Computed values

When the gas-phase dissociation SiCl2(SMe) → SiCl2 + SMe is calculated with PBE0-D3(BJ)//ωB97X-D3(BJ) (remark: not checked against measurements), the bond strength (BDE, 0 K) is 2.08 eV. When the gas-phase dissociation GeCl4(NMe3) → GeCl4 + NMe3 is calculated with ωB97M-V//ωB97X-D3(BJ) (remark: not checked against measurements), the bond strength (BDE, 0 K) is 0.25 eV.